Q: What does HISS give for the (001) surface of Zr6NbRh5 (Immm) (13.7 Å film) (remark: doubtful: it includes the strain energy of another functional's geometry)?
A: The surface energy is 1.64 J/m².